crystal; symmetry; theory; result
K2YSbSe4; P2/m; r2SCAN+rVV10; "energy above the ground-state hull 11 meV/atom; E_coh 3.90 eV per atom; theoretical density 4.37 g/cm³; energy of formation including the spin-orbit interaction -1.421 eV per atom"
BaZnGe; P63/mmc; DFT-r2SCAN; "shear modulus G 33.2 GPa; E-modulus 80.1 GPa; Poisson coefficient 0.21; theoretical density 5.52 g/cm³; modulus of hydrostatic compression 45.3 GPa; A^U 0.12"
Sr2InSbTe5; Cmc21; DFT-HSE06; calculated energy band gap 1.17 eV
CsTlAgBr3; P21/m; r2SCAN+rVV10; "occupied Ag 4d band center relative to the valence band maximum -2.35 eV; n(Br 4p) per atom summed over filled states 5.6; occupied Br 4p band center relative to the valence band maximum -1.54 eV"
BaSrAu2P2; P-3m1; DFT-r2SCAN; bulk modulus 67 GPa
NbV4Ir5; P4/mmm; DFT-r2SCAN; "principal EFG component Vzz at the Nb site -2.91 ×10²¹ V/m²; electric field gradient asymmetry η at the niobium nucleus 0.04; size of the Nb NMR quadrupolar coupling CQ 22.5 MHz; highest zero-field quadrupole resonance frequency of the Nb nuclei 3.75 MHz"
SiH3Te; P-1; r2SCAN+rVV10 shifted to the HSE06 gap; "b-axis refractive index at 589 nm 0.08; refractive index n at 28° from [100] (λ = 589 nm) 2.01; RI at 589 nm (32° from the c axis) 2.22"
LiBaGdS3; Cmcm; DFT-HSE06; calculated Eg^dir 2.77 eV